Calculated properties

| Compound | Symmetry | Functional | m<sub>e</sub>* [m_e] |
|---|---|---|---|
| Rb3Bi3US8 (rubidium bismuth uranium sulfide) | No. 166 | r2SCAN+rVV10 | 7.70 |
| Na2CaZrSi2O7F2 | P21/c | r2SCAN | 3.40 |
| Na<sub>2</sub>ZnSi<sub>2</sub>S<sub>6</sub> | Cc | r2SCAN | 1.20 |
| SrAl2As2O7 | R32 | r2SCAN | 1.40 |
| V<sub>3</sub>SIBr<sub>6</sub> | Cm | r2SCAN+U+rVV10 | 4.30 |
| CuTcCl<sub>6</sub> | C2/m | r2SCAN+rVV10 | 3.10 |
| MgMo<sub>2</sub>O<sub>2</sub>(PO<sub>4</sub>)<sub>2</sub> | P1 | r2SCAN+U | 1.20 |
| TlPuO3 | Fd-3m | r2SCAN | 0.56 |